## IrNiSi2 in Pmc21, (010) surface, 6.0 Å film
GGA-PBE results
work function: 4.81 eV

## Mo$_{2}$Ti in Fmmm, (0 1 0) surface plane, film thickness 4.6 Å
GGA-PBE results
work function: 4.50 eV

## Mg$_{2}$SiSe$_{6}$S in R3, isolated sheet, 2 monolayers
LDA results
remark: doubtful
work function: 5.30 eV

## AlNi$_{2}$Ti in Fm-3m, (1 1 0) surface plane, film thickness 4.2 Å
LDA results
work function: 4.51 eV

## Ta$_{3}$CN$_{2}$ in Amm2, (0 1 0) surface plane, film thickness 4.6 Å
GGA-PBEsol results
work function: 4.37 eV

## θ-Al2Cu in I4/mcm, (101) surface, 5.6 Å film
GGA-PBEsol results
work function: 4.44 eV

## TiSSe, tellurium replacing sulfur ($\mathrm{Te_{S}}$) in a sheet, 1 out of 12
optB86b-vdW results
work function: 5.52 eV

## iron diantimonide, (010)-oriented slab, approximately 13 Å thick
GGA-PBE results
remark: doubtful
work function: 4.63 eV

## titanium(III) nitride, (11-20)-oriented slab, ~7 Å thick, outermost Ti replaced by Mo
GGA-PBE results
work function: 4.35 eV

## In$_{2}$Ni in I4/mcm, (1 0 1) surface plane, film thickness 4.2 Å
GGA-PBE results
work function: 4.07 eV

## NiPdGeSi in Pmn2$_{1}$, (1 0 0) surface plane, film thickness 6.8 Å
GGA-PBE results
work function: 4.48 eV

## AlAg$_{2}$Sc in Fm-3m, (1 1 0) surface plane, film thickness 9.2 Å
GGA-PBE results
work function: 3.63 eV

## Y$_{3}$C$_{2}$Br in P-3m1, (11-20) surface plane, film thickness 3.6 Å
GGA-PBE results
work function: 2.19 eV

## B2 RuAl in Pm-3m, (110) surface, 10.5 Å film
GGA-PBE results
work function: 4.72 eV

## SnNi$_{3}$ in Pmmn, (1 0 0) surface plane, film thickness 4.3 Å
GGA-PBE results
work function: 4.63 eV

## MoTi in Cmmm, (1 0 0) surface plane, film thickness 10.9 Å
SCAN results
work function: 3.72 eV

## MoN in P63/mmc, (10-10) surface, 7.4 Å film
r2SCAN+rVV10 results
work function: 4.84 eV
observed: MoN (phase not stated): work function 5.33 eV (capacitor top electrode material)

## MnCo in P-6m2, (11-20) surface, 3.7 Å film
WC results
remark: doubtful
work function: 4.23 eV

## iron monosilicide, (10-10)-oriented slab, ~7 Å thick, outermost Si replaced by Pb
LDA results
work function: 4.52 eV

## AuPt in P4/mmm, (110) surface, 11.9 Å film
GGA-PBEsol results
work function: 5.60 eV

## gallium monosulfide, neutral gallium antisite on the sulfur site ($\mathrm{Ga_{S}}$) in a sheet, 36-atom supercell
LDA results
remark: doubtful
work function: 5.17 eV

## NbSc in P-6m2, (11-20) surface plane, film thickness 4.6 Å
GGA-PBE results
work function: 3.27 eV

## Li2PdGa in F-43m, (110) surface, 8.5 Å film
GGA-PBEsol results
work function: 3.93 eV

## Al$_{2}$RuCo in P4/mmm, (1 1 0) surface plane, film thickness 6.2 Å
GGA-PBEsol results
work function: 4.89 eV